Simulation summary

| formula | symmetry | functional | N(E$_{F}$) [per eV per atom] |
|---|---|---|---|
| MgNiAl3 | Pnma | r²SCAN | 0.28 |
| Hf$_{3}$ScN$_{2}$ | P$\bar{3}$m1, No. 164 | r²SCAN | 0.79 |